DFT results

HSE12s run on Rh4NiZn, (100)-oriented slab, ≈13-Å-thick layer with the outermost Ni substituted by Fe, indices in the ordered crystal's lattice basis finished: density of states N(E) averaged over approximately E_F ± 0.2 eV = 0.433 states/eV per atom, spin polarization around the Fermi energy = -41.74 %, maximum local spin moment = 3.724 μB
r2SCAN run on Ba2NiSbO6 (Fm-3m, no. 225), Si-on-Sb substitution, 1 in every 4 substituted (remark: doubtful) finished: energy of substitution = -0.98 eV
r2SCAN run on ordered NbW0.5Mo0.5, (110)-oriented slab, thickness of about 9 Å, with substitution of the outermost Mo by Cu finished: vacuum work function = 4.34 eV
OFR2 run on PbBiO2Cl (Cmcm), (110) surface, 10.2 Å film finished: conduction band minimum below the vacuum level = 2.87 eV
HISS run on Hf6MnZn5 (001) surface (Immm, no. 71), 6.8 Å slab finished: density of states N(E) averaged over approximately E_F ± 0.2 eV = 0.762 states/eV per atom
PBEsol run on Hf2RuSi2 (100) surface (P4/mbm, no. 127), 12.5 Å slab finished: density of states N(E) averaged over approximately E_F ± 0.2 eV = 0.570 states/eV per atom
BEEF-vdW run on SrMgAgZn (11-20) surface (R3m, no. 160), 4.7 Å slab finished: vacuum work function = 3.27 eV
OFR2 run on TiRh4Al3 (P4/mmm), neutral Ti-on-Al antisite (site 2 of 3), 32-atom cell, from the pure elements (remark: doubtful: it includes the strain energy of another functional's geometry) finished: formation energy = 0.90 eV
r2SCAN+SOC run on Pt2CuZn (R-3m, no. 166), neutral missing Cu atom, 36-atom host supercell finished: density of states N(E) averaged over approximately E_F ± 0.4 eV = 0.469 states/eV per atom
HSE06 run on chalcopyrite cadmium germanium phosphide, Sn-on-Ge substitution, 1 in every 8 substituted finished: calculated width of the largest electronic gap close to E_F = 1.611 eV, calculated E_LUMO − E_HOMO = 1.611 eV; vs measured: undoped CdGeP2 (chalcopyrite, I-42d): band gap = 1.72 eV (298 K, direct)
HSE06 run on stannite Cu2HgGeS4, Nb-on-Hg substitution, 1 in every 5 substituted finished: calculated width of the largest electronic gap close to E_F = 0.542 eV, calculated E_LUMO − E_HOMO = 0.542 eV, total spin moment per cell = 1 μB, maximum local spin moment = 0.813 μB; vs measured: undoped Cu2HgGeS4 (high-temperature orthorhombic, Pmn21): band gap = 1.6 eV
OFR2 run on LaPd2Ga (P63/mmc, no. 194) finished: density of states N(E) averaged over approximately E_F ± 0.2 eV = 0.529 states/eV per atom